NiY3Ge3 (C2/m) was studied in DFT-r2SCAN, where its magnetic moment equals 0.00 Bohr magnetons per atom.

V2GeN (P63/mmc) was studied in DFT-r2SCAN, where its magnetic moment equals 0.00 Bohr magnetons per atom.

Within r2SCAN+rVV10, VTi2Te4 (C2/m) is found to have a magnetic moment of 0.14 Bohr magnetons per atom.

Within r2SCANh, ZnMg3Se4 (P-43m) is found to have a magnetic moment of 0.00 Bohr magnetons per atom.

Within DFT-HSE06, CaBaTe4 (P4/nbm) is found to have a magnetic moment of 0.00 Bohr magnetons per atom.

Within DFT-HSE06, Rb2InAlF6 (Fm-3m) is found to have a magnetic moment of 0.00 Bohr magnetons per atom.

Ta5Sb4 (I4/m) was studied in DFT-r2SCAN, where its magnetic moment equals 0.00 Bohr magnetons per atom.

Na2ErCO7P (P21/m) was studied in PBE0 (remark: 4f moments left out), where its magnetic moment equals 0.00 Bohr magnetons per atom.

KCu4Sb2 (R-3m) was studied in r2SCAN+rVV10, where its magnetic moment equals 0.00 Bohr magnetons per atom.

Within rev-vdW-DF2, GaPtSr2 (R3m) is found to have a magnetic moment of 0.00 Bohr magnetons per atom.

Within DFT-HSE06, MoBiSbO6 (C2) is found to have a magnetic moment of 0.00 Bohr magnetons per atom.

Within HSE06+D3, Al2CTe (I-42d) is found to have a magnetic moment of 0.00 Bohr magnetons per atom.

Within r2SCAN+rVV10, Ag7Cu (P4/mmm) is found to have a magnetic moment of 0.00 Bohr magnetons per atom.

Within DFT-r2SCAN, Zr6AgIn (Fm-3m) is found to have a magnetic moment of 0.00 Bohr magnetons per atom.

Within DFT-HSE06, GaSc3O6 (Ia-3) is found to have a magnetic moment of 0.00 Bohr magnetons per atom.

InAu2Ag2 (C2/c) was studied in DFT-r2SCAN, where its magnetic moment equals 0.00 Bohr magnetons per atom.

Within DFT-HSE06, Cu2SiTe3 (Cc) is found to have a magnetic moment of 0.00 Bohr magnetons per atom.

Pt2Si3 (P63/mmc) was studied in DFT-r2SCAN, where its magnetic moment equals 0.00 Bohr magnetons per atom.

Fe2Sr2LiN3 (C2/c) was studied in DFT-r2SCAN, where its magnetic moment equals 0.00 Bohr magnetons per atom.

Within r2SCAN+rVV10, ZnY4Te3 (Pm-3m) is found to have a magnetic moment of 0.00 Bohr magnetons per atom.

Rb2SbB3O8 (P21/c) was studied in r2SCANh, where its magnetic moment equals 0.00 Bohr magnetons per atom.

Fe4HoGe2 (P42/mnm) was studied in DFT-r2SCAN (remark: 4f moments left out), where its magnetic moment equals 1.41 Bohr magnetons per atom.

Within DFT-r2SCAN, InScTe3 (R3m) is found to have a magnetic moment of 0.00 Bohr magnetons per atom.

Ta7Au3O19 (P63/m) was studied in r2SCAN+rVV10, where its magnetic moment equals 0.00 Bohr magnetons per atom.